formula	symmetry	system	measured	functional	remark	result
InAlS3	R3c	-	-	PBE	-	harmonic mean of the directional hole effective masses 0.688 m_e; VRH shear modulus G 36.55 GPa; Young's modulus E in the Hill approximation 95.35 GPa; elastic tensor component C11 143.3 GPa; elastic tensor component C12 66.90 GPa
zinc-blende ZnSe	F-43m	(110) surface, 12.2 Å film	surface energy 0.6 J/m² ((110) face, fracture energy, fracture experiments)	r2SCAN	doubtful: it includes the strain energy of another functional's geometry	γ_surf 0.42 J m-2
Ga2Al3As5	R3m	-	-	PET-MAD-S 1.6 (machine-learned potential)	-	ΔEf -0.55 eV atom⁻¹
monoclinic TiW4	C2/m, no. 12	(110) surface plane, slab thickness = 8.4 Å	-	PBEsol	-	electronic density of states near the Fermi level (within about 0.2 eV) 0.838 states/eV per atom
vanadium dioxide(B)	C2/m, no. 12	(100) surface plane, slab thickness = 11.5 Å	VO2 (P21/c): work function 4.81 eV	PBE	-	E_vac − EF 4.61 eV
Na2LiF3	P-3m1	neutral F vacancy (next to 3 Li and 3 Na), 24-atom cell	-	LDA	doubtful	total spin magnetic moment of the cell 0.125 μB; largest atomic spin magnetic moment 0.005 μB
tetragonal VNbO4	I-4m2, no. 119	(100) surface plane, slab thickness = 7.8 Å	-	PBE	-	γ_surf 0.61 J m-2
half-Heusler MnPtSb	-	(110) surface plane, slab thickness = 4.4 Å	-	BLYP	doubtful: it includes the strain energy of another functional's geometry	γ_surf 0.71 J m-2
tetragonal ScTaFeCo	P4mm, no. 99	(110) surface plane, slab thickness = 6.5 Å	-	r2SCAN	-	electronic density of states near the Fermi level (within about 0.2 eV) 0.717 states/eV per atom; largest atomic spin magnetic moment 2.110 μB
rhombohedral ordered Ga0.8Al0.2P0.8As0.2	R3m, no. 160	(11-20) surface plane, slab thickness = 3.9 Å	-	WC	-	electron affinity 3.68 eV
orthorhombic CrFeB2	Pmc21, no. 26	(010) surface plane, slab thickness = 12.2 Å	-	PBEsol	-	electronic density of states near the Fermi level (within about 0.2 eV) 0.710 states/eV per atom; spin polarization P close to the Fermi level 12.03 %; largest atomic spin magnetic moment 1.539 μB
tetragonal YLuV2O8	I-4, no. 82	-	-	SevenNet-l3i5 (machine-learned potential)	-	polycrystalline transverse sound velocity 3.115 km s⁻¹; θD from the mean sound velocity 455.6 K
ordered Al0.5Ga0.5Te0.5Se0.25S0.25	-	two-dimensional structure	-	PBEsol	doubtful	electron affinity 4.05 eV
trigonal ordered CdSe0.5Te0.5	P3m1, no. 156	(11-20) surface plane, slab thickness = 9.1 Å	-	optB88-vdW	-	IP 5.73 eV
monoclinic ordered CuIn0.5Al0.5O2	C2/m, no. 12	-	-	PBE	-	electron band mass 0.50 m_e
hexagonal WN (tungsten mononitride)	P63mc, no. 186	(10-10) surface plane, slab thickness = 5.0 Å	-	PBE	-	γ_surf 1.08 J m-2
Ga2Se3	-	(010) film, about 12 Å thick, with Te for the outermost Se	-	HSE06@PBE	-	electron affinity 3.73 eV
tetragonal Co2B (dicobalt boride)	I4/mcm, no. 140	Se substitutional on B, substituted fraction x = 1/8	-	PBE	-	substitution energy 2.86 eV
tetragonal ordered Ge0.5Si0.5C	I-42d, no. 122	(110) surface plane, H-capped slab of thickness 6.4 Å	-	PBE	-	IP 4.90 eV
monoclinic MoB (molybdenum monoboride)	C2/c, no. 15	Mn substitutional on Mo, substituted fraction x = 1/14	-	r2SCAN	-	substitution energy 0.29 eV
Mn5Si3-type Y5Si3	-	Bi substitutional on Si, 16.7% Bi doping	-	PBEsol	-	electronic density of states near the Fermi level (within about 0.4 eV) 0.689 states/eV per atom
orthorhombic AlNbO4 (aluminum niobate)	Pbcn, no. 60	(010) surface plane, slab thickness = 11.3 Å	-	revPBE	doubtful: it includes the strain energy of another functional's geometry	γ_surf 0.94 J m-2
orthorhombic barium titanate	-	Na substitutional on Ba, 1-in-6 doping, with +1% equibiaxial strain parallel to (001)	-	LDA	-	unit cell dimension a 3.974 Å; lattice constant b 5.662 Å; unit cell dimension c 5.531 Å; mean dopant–neighbour distance over the 12 closest atoms 2.816 Å; change in cell volume per atom -0.985 %
trigonal ScGaAlN3	P3m1, no. 156	-	-	PBE0	-	computed max. energy gap near EF 4.445 eV; computed energy gap between occupied and unoccupied states 4.445 eV